DFT results

* spinel Ni2GeO4, temperature: 300, mass of: O, mass: 27.0: Boltzmann equation in r2SCAN+U, with O's mass set to 27 mean width of the phonons, as a share of their frequency, at 300 K by the Boltzmann equation in r2SCAN+U, with one element's mass changed 0.72 %, share of the lattice thermal conductivity that is tunnelling between modes at 300 K by the Boltzmann equation in r2SCAN+U, with one element's mass changed 2.23 %, share of the heat-carrying phonons' scattering that is by four-phonon collisions at 300 K by the Boltzmann equation in r2SCAN+U, with one element's mass changed 3.4 %, free path beyond which half of the heat is carried at 300 K by the Boltzmann equation in r2SCAN+U, with one element's mass changed 76.6 nm
* Sm2NiPtO6 (P21/c), temperature: 300, grain: 50, mass of: Sm, mass: 40.1: Boltzmann equation in r2SCAN+U, with Sm's mass set to 40.1 mean width of the phonons, as a share of their frequency, at 300 K by the Boltzmann equation in r2SCAN+U, with one element's mass changed 1.68 %, share of the lattice thermal conductivity that is tunnelling between modes at 300 K by the Boltzmann equation in r2SCAN+U, with one element's mass changed 7.48 %, share of the heat-carrying phonons' scattering that is by four-phonon collisions at 300 K by the Boltzmann equation in r2SCAN+U, with one element's mass changed 6.6 %, free path beyond which half of the heat is carried at 300 K by the Boltzmann equation in r2SCAN+U, with one element's mass changed 24.8 nm